Computed values

MgPbSSe (space group R3m), -0.8% biaxial strain in the (11-20) plane by HSE06@PBE -> calculated band-gap energy 1.26 eV